Calculations on a (100) thin film of Ti2MoAl3 (~8 Å thick, indexed on the ordered crystal's axes) with DFT (LDA) yield a theoretical band gap of 0.00 eV.
Calculations on the (1 0 0) surface of ZrInTe (I4/mmm) (d_slab = 8.0 Å) with hybrid DFT (HSE06) (remark: doubtful: it includes the strain energy of another functional's geometry) yield a surface energy γ of 0.98 J/m².
Calculations on the (1 1 0) surface of La3Ag2Zn (P4/mmm) (d_slab = 7.9 Å) with DFT (r2SCAN) yield a theoretical band gap of 0.00 eV.
With DFT (r2SCAN), we obtain for the (1 0 0) surface of TaNi7As2 (I4/mmm) (d_slab = 5.5 Å) an avg. NN distance rNN of 2.360 Å, a film thickness measured between the outermost atomic centers of 3.950 Å and a separation of the closest pair of atoms of 2.265 Å.